First-principles data

In1 P1, antisite P on the In sublattice (P_In), spin magnetic moments of 0 and 1 μB in charge states +2 and +1, respectively / HISS (remark: from an extrapolated curve; such barriers missed their lab check, and real ones can be far lower) / classical capture barrier from the configuration-coordinate curves (electron capture at charge +2) 0.10 eV
the gas-phase reaction Pt(PF3)4 → Pt(PF3)3 + PF3 / a collision-limit estimate on r2SCAN-D4//PBE0-D3(BJ) (remark: not checked against measurements) / log10 of an upper bound on the high-pressure rate constant in s⁻¹ (200 °C) 6.4 / log10 of an upper bound on the high-pressure rate constant in s⁻¹ (300 °C) 8.9 / log10 of an upper bound on the high-pressure rate constant in s⁻¹ (400 °C) 10.6
SiF3-OHf(OH)3 (solvent: water), starting species, no attack yet on the dash-marked bond / ωB97M-V/SMD//B3LYP-D4 / Si-O Wiberg bond order (bond to the leaving group) 0.89 / intrinsic atomic orbital charge on the central Si 2.12 e / intrinsic atomic orbital charge on the leaving O -0.98 e / HOMO energy -11.536 eV / LUMO energy (may be a diffuse state) 0.482 eV
gaseous TeCl(OtBu), name: (tert-butoxo)chlorotellurium / binary-encounter-Bethe (BEB) theory on Hartree-Fock orbitals with an ωB97M-V threshold (remark: not checked against measurements) / electron-impact ionization rate coefficient (Maxwellian electrons, kT = 2 eV) 6.6e-16 m³/s / electron-impact ionization rate coefficient (Maxwellian electrons, kT = 3 eV) 4.5e-15 m³/s / electron-impact ionization rate coefficient (Maxwellian electrons, kT = 5 eV) 2.7e-14 m³/s / electron-impact ionization rate coefficient (Maxwellian electrons, kT = 10 eV) 1.3e-13 m³/s
gallium in place of an nickel atom in amorphous Ni50Ta50, site-averaged / r2SCAN (remark: not checked against measurements; a learned potential made the glass; only 2 sites gave a value) / substitution energy (against bulk Ga and bulk Ni) -0.06 eV
(101)-oriented alpha-cristobalite SiO2 with 4.9 Q3 Si-OH surface sites per nm², loss peak (mostly the umbrella of CH3 bonded to Si) in the infrared difference spectrum (after less before, reacting groups only, field normal to the surface, 20 cm-1 line width) of the step O-SiMe3* + Al2Me6 → O-Al2Me5* + SiMe4 (earlier: SiMe3(NMe2) binds at O-H and loses NMe2 as HNMe2), A_cell = 1.6 nm² / r2SCAN+rVV10 (remark: such values missed their lab check in r2SCAN+rVV10; the product may have lower forms) / harmonic wavenumber 1274 cm-1
initially clean α-MoO3(010) surface after adsorption of 3.1 HBr molecules per nm², removal of one surface atom as H2O(g), A = 1.29 nm² per surface cell / rev-vdW-DF2//r2SCAN+rVV10 (remark: not checked against measurements; a rebuilt layer, which a real surface needn't reach; an upper bound; the slab may be too thin) / removal energy (at the easiest site found, with any ligands taken from the surface) 1.32 eV
aqueous [Mn(SO4)2(H2O)4]²⁻ ion, octahedral, sextet, ligand bound by 2 sulfuryl O; ligand, in any protonation state: sulfate / B3LYP-D4/C-PCM with no outer waters / O-H bond length of the most positive H 0.969 Å / zero-point energy 348.8 kJ/mol / coordination number of Mn 6
the reaction Si3H8* → SiH3SiHSiH3* + H* on Si-terminated NbSi2(10-12) precovered with 7.8 CH3O per nm², 1.53 nm² cell / r2SCAN+rVV10//rev-vdW-DF2 (remark: the same calculation in rev-vdW-DF2 missed its lab check on clean surfaces' barriers; the surface itself rearranges; an adsorbed state may be short-lived; it may split as it lands; the barrier may be too low, as DFT didn't follow the whole path) / activation barrier from the adsorbed reactant 2.08 eV
amorphous GeO2, reaction Ge-O + HCl → Ge-Cl + H-O of one molecule with one Ge-O bond, at one 1.75 Å bond picked for a low transition state, with the attacked Ge bonded to 4 O, and the leaving O to 2 Ge at an angle of 119° to the bond, in the product / r2SCAN+rVV10 (remark: a learned potential made the glass) / Bader charge of the attacked Ge 2.39 e / Bader charge of the leaving O -1.24 e / Bader charge of the molecule's Cl -0.51 e / Bader charge of the transferred H 0.64 e
reaction Cu(hfac)(vtms)(g) + 2 Al(C2H5)3(g) → CuAl(s) + Al(C2H5)2(hfac)(g) + vtms(g) + 2 C2H4(g) + 2 C2H6(g), hfac: hexafluoroacetylacetonate, vtms: vinyltrimethylsilane, SiC5H12 / CCSD(T) with measured sublimation enthalpies and rev-vdW-DF2's formation energy of the solid / reaction enthalpy at 298 K -1.97 eV
regular Si–O bond in the interfacial region of SiO2 on Si(001), 0.7 Å into the amorphous SiO2 from interface 1, total charge 0, reaction: among the atoms of Si-O + HF, a step that breaks F-H and forms Si-F and O-H / RPBE (remark: one path at one site in one model; not checked against measurements) / energy of the final state relative to the neutral site alone and HF in the gas 1.00 eV
cubic Y2O3, Y vacancy (V_Y), yttrium site having 6 oxygen neighbours, mean distance 2.28 Å, excess of spin-up over spin-down worth 2 μB at charge +1 and 1 μB at charge 0 / DD-r2SCAN (remark: such values missed their lab check) / emission width at 0 K (electron capture at charge +1) 0.57 eV
cubic SrTiO3 (space group Pm-3m), Mn interstitial (Mn_i) / r2SCAN / Bader charge of the Mn atom (defect charge +4) 1.77 e / Bader charge of the Mn atom (defect charge +3) 1.61 e / Bader charge of the Mn atom (defect charge +2) 1.23 e
β-Si3N4(0001) with 6.0 NH2 and 6.0 NH per nm², etch step (*N)2(*NH)SiF + HF(g) + H2O(g) → (*N)2SiF2···*NH2 + H2O(g) (HF adding across the Si-N back bond (to *NH), with H2O as the proton's relay; biaxially strained by -2%), 1.44 nm² cell / rev-vdW-DF2//r2SCAN+rVV10 (remark: r2SCAN+rVV10 missed its lab check on barriers; other bonds change too) / activation barrier (from the adsorbed state) 1.29 eV / transition-state energy (relative to the separated reactants) 0.01 eV / reverse barrier (from an intermediate) 0.75 eV / overall barrier (largest rise from any state to a later one, desorption included) 1.52 eV
zinc-blende CdTe (space group F-43m), In on Cd's site next to interstitial H, charge 0, C3v symmetry, local vibrational mode: the highest of 3, mainly a stretch of In-H / HSE06 at r2SCAN's lattice / harmonic wavenumber (64-site cell, one k-point) 1609 cm-1